First-principles data

[BLYP] Al3Ag2La (space group P6/mmm, hexagonal), neutral Al self-interstitial (Al(i)), 36 atoms/cell: electronic density of states near the Fermi level (within about 0.4 eV) = 0.372 states/eV per atom